CoGa2Se4 [#121], +0.75% equibiaxial strain in (001) / r2SCAN+rVV10 / calculated band gap Eg 1.21 eV
CuNbPt2 [#123] / r2SCAN / density of states N(E) averaged over approximately EF ± 0.2 eV 1.136 states/eV per atom / average electron speed at the Fermi level 2.952 10⁵ m/s / free-carrier plasma energy averaged over all directions 5.081 eV / free-carrier plasma energy in the ab plane 4.540 eV / Drude plasma frequency for light polarized along c 6.019 eV / direction-averaged resistivity scaling figure of merit (ρ0λ) 7.296 10⁻¹⁶ Ω m²
Ag2CdO4Si [#121] / r2SCAN / ΔHf -1.47 eV/atom
H4SY2 [#166] / HSEsol / calculated direct band gap 1.922 eV
NiSc2Zn [#38] / r2SCAN+rVV10 / ΔHf -0.38 eV/atom
O4Sr2Ta [#139], at p = 2 GPa / HSE12 (remark: without LO-TO splitting) / highest phonon wavenumber at q = 0 (without LO–TO splitting) 655 cm-1
Mg3ZnO4 [Cmmm] / GW (G₀W₀@HSE06) / calculated band gap Eg 6.49 eV
Cu2GaInS2Se2 [#42] / r2SCAN / effective mass of electrons 0.09 m0